Simulation summary

HSE06 predicts that Pd_Zr in monoclinic ZrO2 [P2_1/c, No. 14] (charge +1, spin 1/2, about C1 symmetry, nucleus: Zr with 7 O at 2.03 to 2.39 Å, 2.39 Å from the atom with the most spin) (remark: hardly checked against measurements for such a metal; a lower, rearranged state exists; the isotropic part is numerically unsure by about 3 MHz; the isotropic part lacks core polarization) has a zirconium-91 principal hyperfine coupling (smallest in magnitude) of 6.49 MHz, a ⁹¹Zr hyperfine interaction tensor eigenvalue of second-largest magnitude of 7.03 MHz and a largest-magnitude principal value of the ⁹¹Zr hyperfine tensor of 7.97 MHz.